Simulation summary

amorphous InGaZnO4 quenched at 3 K/ps, Zn atom (bonded to 4 O and 1 H; to 4 O without the defect; 2.00 Å from the defect) at an O vacancy holding one H (charge +1; as H on metal; the missing O was bonded to 1 Ga and 2 Zn; nearest metals Ga at 1.5 Å, Zn at 2.0 Å, Zn at 2.6 Å, Ga at 2.9 Å and Ga at 2.9 Å) | DFT (r2SCAN) (remark: such values missed their lab check; a learned potential made the glass; includes a lasting rearrangement of the glass) | quadrupole coupling C_Q of ⁶⁷Zn -17.0 MHz | field-gradient asymmetry η 0.79
gaseous BMe(AsH3)⁻, doublet, anion of: (arsine)(methyl)boron | ωB97X-D3(BJ) (remark: the ion is at best metastable) | zero-point energy 1.572 eV